- Ti2MnCoPt2Ga2 (space group P-4m2): r²SCAN volume-normalized absorption cross section of a small nanosphere in water (400–700 nm) 10 μm²/μm³, volume-normalized absorption cross section of a small nanosphere in water (700–1350 nm) 4.3 μm²/μm³
- CaRh2Sn (space group Fm-3m): r²SCAN volume-normalized absorption cross section of a small nanosphere in water (400–700 nm) 15 μm²/μm³, volume-normalized absorption cross section of a small nanosphere in water (700–1350 nm) 6.0 μm²/μm³
- PdAu (space group C2/m): r²SCAN volume-normalized absorption cross section of a small nanosphere in water (400–700 nm) 20 μm²/μm³, volume-normalized absorption cross section of a small nanosphere in water (700–1350 nm) 4.6 μm²/μm³
- Hf3RhC (space group Cmcm): r²SCAN volume-normalized absorption cross section of a small nanosphere in water (400–700 nm) 17 μm²/μm³, volume-normalized absorption cross section of a small nanosphere in water (700–1350 nm) 4.8 μm²/μm³
- Sc5SiO5 (space group C2/m): r²SCAN volume-normalized absorption cross section of a small nanosphere in water (400–700 nm) 10 μm²/μm³, volume-normalized absorption cross section of a small nanosphere in water (700–1350 nm) 9.8 μm²/μm³
- Sc3Pt12Al (space group P4/mmm): r²SCAN volume-normalized absorption cross section of a small nanosphere in water (400–700 nm) 7.8 μm²/μm³, volume-normalized absorption cross section of a small nanosphere in water (700–1350 nm) 4.6 μm²/μm³
- RhZn5 (space group Immm): r²SCAN volume-normalized absorption cross section of a small nanosphere in water (400–700 nm) 11 μm²/μm³, volume-normalized absorption cross section of a small nanosphere in water (700–1350 nm) 6.6 μm²/μm³
- Ba3Cu4Al4 (space group I-43m): r²SCAN volume-normalized absorption cross section of a small nanosphere in water (400–700 nm) 21 μm²/μm³, volume-normalized absorption cross section of a small nanosphere in water (700–1350 nm) 5.7 μm²/μm³